DFT results

MS-B86bl predicts that Y2AsP in P4/mmm has a near-Fermi-level density of states (DOS, window half-width ≈ 0.2 eV) of 0.074 states/eV per atom.
MGGAC predicts that FeTe in P63/mmc has a near-Fermi-level density of states (DOS, window half-width ≈ 0.2 eV) of 0.835 states/eV per atom, an average band velocity magnitude at EF of 3.415 10⁵ m/s, a spin polarisation in the vicinity of the Fermi level of -44.25 % and a highest spin magnetic moment among all atomic sites of 2.979 Bohr magnetons. Experiment gives FeTe (P4/nmm) an ordered moment of 2 μB (for Fe, approximate value, slight excess Fe, neutron diffraction).
vdW-DF3-opt1 predicts that LaPtAu2 in C2/c (uniaxial [100] strain of +2.4%, laterally clamped) has a near-Fermi-level density of states (DOS, window half-width ≈ 0.2 eV) of 0.433 states/eV per atom.
PBEsol gives BaScGeF in P4/nmm (lattice parameters set to BaAlGeF values) a near-Fermi-level density of states (DOS, window half-width ≈ 0.2 eV) of 0.489 states/eV per atom.
PBEsol gives TaNbPd in P4/nmm (under biaxial strain of -4.5% in the (001) plane) a near-Fermi-level density of states (DOS, window half-width ≈ 0.2 eV) of 0.713 states/eV per atom, an E_strained − E_unstrained of 65.14 meV atom⁻¹ and a mean in-plane stress σ∥ (positive = tensile) of -13.64 GPa.
r2SCAN predicts that 1T-PdTe2 (under biaxial strain of +1.5% in the (10-10) plane) has a near-Fermi-level density of states (DOS, window half-width ≈ 0.2 eV) of 0.460 states/eV per atom, an average band velocity magnitude at EF of 6.124 10⁵ m/s, an E_strained − E_unstrained of 2.718 meV atom⁻¹ and a mean in-plane stress σ∥ (positive = tensile) of 1.174 GPa.
BEEF-vdW predicts that IrCo3Ni3 in R3m has a near-Fermi-level density of states (DOS, window half-width ≈ 0.2 eV) of 1.317 states/eV per atom, a spin polarisation in the vicinity of the Fermi level of -58.23 % and a highest spin magnetic moment among all atomic sites of 1.759 Bohr magnetons.
PBEsol gives Ba2MgAgAl4 in C2/m a near-Fermi-level density of states (DOS, window half-width ≈ 0.2 eV) of 0.705 states/eV per atom.
SCAN gives TaW3C2N2 in Cm (uniaxial [001] strain of +1.6%, laterally clamped) a near-Fermi-level density of states (DOS, window half-width ≈ 0.2 eV) of 0.217 states/eV per atom.
LDA predicts that FeSi2 in Fm-3m (shear strain of +4.5% between the [110] and [001] directions) has a near-Fermi-level density of states (DOS, window half-width ≈ 0.2 eV) of 0.828 states/eV per atom and an average band velocity magnitude at EF of 4.120 10⁵ m/s.
HSE06 gives Mo3Pt5 in P4/mmm a near-Fermi-level density of states (DOS, window half-width ≈ 0.2 eV) of 0.484 states/eV per atom.
r2SCAN predicts that Zr3GeP in Cmcm has a near-Fermi-level density of states (DOS, window half-width ≈ 0.2 eV) of 0.618 states/eV per atom, a G_VRH of 55.88 GPa, a Young's modulus (Voigt–Reuss–Hill average) of 145.8 GPa, a Poisson's ratio (Voigt–Reuss–Hill average) of 0.305, a polycrystalline P-wave velocity of 5.651 km/s and a S-wave velocity of the polycrystalline material of 2.993 km/s.